Calculations on Au at the Ag position in cubic AgHf2S4 [Fd-3m, No. 227] (x_Au = 12.5%) with optB88-vdW yield a near-Fermi-level density of states (DOS, window half-width ≈ 0.4 eV) of 0.366 states/eV per atom.
With HSE, we obtain for trigonal Sn2Pb4Se5Te [P3m1, No. 156] a calculated largest gap near EF of 0.618 eV and a calculated electronic gap between occupied and empty levels of 0.618 eV.
Calculations on the (1 1 0) facet of cubic ZnNi2Mn [Fm-3m, No. 225] (slab thickness = 6.0 Å) with GGA-PBEsol yield a near-Fermi-level density of states (DOS, window half-width ≈ 0.2 eV) of 0.700 states/eV per atom and a largest single-site spin moment (m_max) of 3.652 μB.
Calculations on the (110) surface of Mg4MnPd5 [P4/mmm] (4.3 Å film) with r²SCAN (remark: not the ground state) yield a specific surface energy of 1.3 J/m^2.